When C on O's site next to Sr on Hf's site in HfZrO4 [Pc] (polar orthorhombic phase, Hf and Zr in alternate (001) planes, charge +1, spin 1/2, on the O site with 2 Hf and 2 Zr at a mean 2.19 Å, about C1 symmetry, nucleus: Hf with 6 O at 2.04 to 2.18 Å and 1 C at 2.36 Å, 2.36 Å from the atom with the most spin) is calculated with PBEsol on HSE06 geometries (remark: this charge is never the stable one), the spin density integrated over the atom's Voronoi cell is 0.056 electrons. When the Si_Hf–V_Hf complex in zircon-type HfSiO4 (charge 0, spin 1, about C1 symmetry, nucleus: Hf with 8 O at 1.98 to 2.38 Å, 3.98 Å from the atom with the most spin) is calculated with hybrid DFT (HSE06), the spin density integrated over the atom's Voronoi cell is -0.008 electrons, the site-projected net spin of p character (PAW sphere) is -0.001 electrons and the integrated d spin density inside the atomic PAW sphere is -0.007 electrons. We ran PBEsol on HSE06 geometries on Pd_Al in alpha-Al2O3 [R-3c, #167] (charge -2, spin 1/2, about C1 symmetry, nucleus: Pd with 6 O at 2.07 to 2.43 Å, part of the defect and with the most spin) and found that its spin density integrated over the atom's Voronoi cell is 0.718 electrons. We ran r2SCAN on HSE06 geometries on Be on Si's site next to Sc on Si's site in 4H-SiC [P63mc] (4H polytype, charge -2, spin 1/2, on the hexagonal site of Si and the quasi-cubic site of Si, about Cs symmetry, nucleus: C with 3 Si at 1.84 Å and 1 Be at 1.87 Å, 2.93 Å from the atom with the most spin, mean of 2 alike) and found that its spin density integrated over the atom's Voronoi cell is 0.036 electrons. We ran hybrid DFT (HSE06) on the C_O–F_O complex in polar orthorhombic HfO2 [Pca2_1, #29] (charge +2, spin 1/2, on the O site with 3 Hf at a mean 2.10 Å and the O site with 3 Hf at a mean 2.10 Å, about C1 symmetry, nucleus: Hf with 7 O at 2.04 to 2.21 Å and 1 C at 2.85 Å, 2.85 Å from the atom with the most spin) (remark: the electron may be partly the host's own) and found that its spin density integrated over the atom's Voronoi cell is 0.009 electrons and its integrated d spin density inside the atomic PAW sphere is 0.007 electrons. We ran PBEsol on HSE06 geometries on the N_C–Sn_C complex in diamond (C) (charge 0, spin 1/2, about Cs symmetry, nucleus: Sn with 1 N at 1.85 Å and 3 C at 1.88 to 1.92 Å, part of the defect, 2.61 Å from the atom with the most spin) and found that its spin density integrated over the atom's Voronoi cell is 0.008 electrons. When the C_O–C_O complex in monoclinic ZrO2 [P2_1/c, #14] (charge -1, spin 1/2, on the O site with 4 Zr at a mean 2.21 Å and the O site with 3 Zr at a mean 2.09 Å, about C1 symmetry, nucleus: C with 1 C at 1.44 Å and 4 Zr at 2.14 to 2.41 Å, part of the defect, 1.44 Å from the atom with the most spin) is calculated with r2SCAN on HSE06 geometries (remark: this charge is never the stable one), the spin density integrated over the atom's Voronoi cell is 0.182 electrons. We ran PBEsol on HSE06 geometries on Cl_Si in c-Si (charge 0, spin 1/2, about C1 symmetry, nucleus: Si with 3 Si at 2.31 to 2.32 Å, with the most spin) (remark: may be spin-contaminated) and found that its spin density integrated over the atom's Voronoi cell is 0.274 electrons. We ran r2SCAN on HSE06 geometries on Zn on Si's site in zinc-blende SiGe [F-43m] (an ordered alloy, charge 0, spin 1, about C3v symmetry, nucleus: Si with 4 Ge at 2.40 Å, 6.04 Å from the atom with the most spin, mean of 6 alike) (remark: probably depends on the cell's size) and found that its spin density integrated over the atom's Voronoi cell is 0.014 electrons. We ran DD-PBE0 on HSE06 geometries on the P_Ge–V_Ge complex in Ge-I (at the measured lattice, charge 0, spin 1/2, about Cs symmetry, nucleus: Ge with 3 Ge at 2.46 to 2.48 Å, with the most spin) (remark: probably depends on the cell's size; sensitive to the k-mesh) and found that its spin density integrated over the atom's Voronoi cell is 0.253 electrons. We ran PBEsol on HSE06 geometries on Au_Ga in zincblende GaP (charge -1, spin 1/2, about Cs symmetry, nucleus: Ga with 4 P at 2.32 to 2.37 Å, 5.95 Å from the atom with the most spin) and found that its spin density integrated over the atom's Voronoi cell is 0.010 electrons. When the N_O–S_O complex in low quartz (SiO2) (charge 0, spin 1/2, about C1 symmetry, nucleus: Si with 3 O at 1.60 to 1.61 Å and 1 S at 2.09 Å, 4.33 Å from the atom with the most spin) is calculated with hybrid DFT (HSE06), the spin density integrated over the atom's Voronoi cell is 0.012 electrons, the s-projected spin magnetization within the atom's PAW sphere is 0.001 electrons, the site-projected net spin of p character (PAW sphere) is 0.002 electrons and the integrated d spin density inside the atomic PAW sphere is 0.002 electrons. We ran DD-PBE0 on HSE06 geometries on Co_Sn in rutile SnO2 (charge +1, spin 1, about C2v symmetry, nucleus: Sn with 6 O at 2.06 to 2.09 Å, 3.15 Å from the atom with the most spin, mean of 2 alike) (remark: the ground state is unsure) and found that its spin density integrated over the atom's Voronoi cell is -0.002 electrons. We ran PBEsol on HSE06 geometries on the C_N–Hf_Al complex in wurtzite AlN [P6_3mc, #186] (charge +1, spin 1/2, about C3v symmetry, nucleus: Hf with 3 N at 2.02 to 2.03 Å and 1 C at 2.09 Å, part of the defect, 2.09 Å from the atom with the most spin) and found that its spin density integrated over the atom's Voronoi cell is 0.115 electrons.